DFT results

## amorphous In-Ga-O with In:Ga = 1:2, O atom (bonded to 2 In and 2 Ga; 2.64 Å from the defect) at an O vacancy holding one H (charge +1; as H on metal; the missing O was bonded to 3 Ga; nearest metals Ga at 1.9 Å, Ga at 2.3 Å, Ga at 2.7 Å, Ga at 2.9 Å and Ga at 2.9 Å)
r2SCAN meta-GGA results
remark: such values missed their lab check; a learned potential made the glass
¹⁷O quadrupole coupling C_Q (eQV_zz/h): -1.54 MHz
EFG asymmetry parameter η: 0.53

## monoclinic HfO2 (space group P21/c), W on Hf's site next to a vacancy of O, on the O site with 3 Hf neighbours at a mean 2.08 Å, net spin 2 μB at charge +2 and 1 μB at charge +1, in a metastable form at charge +2 and +1
HSE06 hybrid DFT results
remark: the host also self-traps holes; such energies were too low in their lab check
Eem for hole capture at q = +1 (vertical, if radiative): 2.39 eV
vertical optical ionization energy, hole to the valence band, initial charge state +2: 4.37 eV

## low-cristobalite SiO2(101) (single-silanol coverage: 4.9 nm⁻²), band of the Si-O stretch of OH bonded to Si (mixed with the symmetric N-C stretch of CH3 bonded to N; the higher in wavenumber of 2 such; one mode per cell) at the reacting site before the step O-Mo(NMe2)3* → O-MoH(NMe2)2* + MeN=CH2 (earlier: Mo(NMe2)4 binds at O-H and loses NMe2 as HNMe2), lateral cell size 1.6 nm²
GGA-PBEsol results
remark: not checked against measurements; rough, from few k-points
total in-plane IR intensity per cell (both components added): 31 km/mol

## cubic yttria, Al dopant on an Y site complexed with a Ge dopant on an Y site (Al_Y–Ge_Y), charge-state-specific ground-state geometry
r2SCAN meta-GGA results
remark: its two charges lie on unlike sites or axes; not checked against measurements
ε(1−/1+) − Ev: 2.84 eV
pressure coefficient of the energy separation from the VBM up to the (+1/-1) level: 50 meV/GPa
pressure coefficient of the (+1/-1) transition level relative to the conduction band, as depth below the CBM: -23 meV/GPa

## titanium aluminum nitride (Ti2AlN) (space group P63/mmc), C_i diffusion, kick-out configuration with C in place of N at the energy minimum, transport in the fastest direction, lying within the (001) plane
r2SCAN+rVV10 + harmonic transition-state theory on rescaled r2SCAN geometries and vibrations results
remark: not checked against measurements; the lowest interstitial has a host atom off its site, which may take a high barrier to reach; in the undisturbed crystal it would dissolve less, bind to vacancies more strongly and perhaps move faster; reaching this path from the most stable site may cost more
log10 diffusivity (m²/s, T = 100 °C): -31.2
log10 diffusivity (m²/s, T = 400 °C): -20.2
log10 diffusivity (m²/s, T = 800 °C): -15.1
diffusion activation energy Q (from the slope of the Arrhenius plot at 400 °C): 1.82 eV
log10 D0 (D0 in m²/s, T = 400 °C): -6.6

## HF attack on a Sn(OH)3-OSn(OH)3 cluster representing SnO2 with Sn–O bond rupture in aqueous medium, 1 additional explicit water molecule(s), 1 M etchant, pathway starting with coordination of the new group to the metal
r2SCAN-D4/SMD//B3LYP-D4 results
remark: this method missed its lab check; includes the metal's uptake of water; the metal may hold too few waters; forms with a further bridge, which can be much lower, were left out
relative Gibbs energy of the post-reaction complex (25 °C, separated reactants as zero): -41.8 kJ/mol

## YAG (Y3Al5O12) (space group Ia-3d), interstitial Fe, in the growth that favours it most, with chemical potentials relative to the elements of 0 eV for Fe
r2SCAN with HSE06 band edges results
remark: a lower state may be missing; an unsure finite-size correction; not checked against measurements
formation energy at the VBM for charge state +4: -5.14 eV
formation energy at the VBM for charge state +3: -4.67 eV

## reaction Ru(acac)2(CO)2* + H* → Ru(acac)(CO)2* + Hacac* on Al-terminated RuAl(100) precovered with 11.2 H per nm², 1.61 nm² cell, Hacac: acetylacetone (enol), acac: acetylacetonate
RPBE//rev-vdW-DF2 results
remark: the barrier may be too low, as DFT didn't follow the whole path; DFT didn't follow the whole path
barrier height from the separately adsorbed reactants: 2.20 eV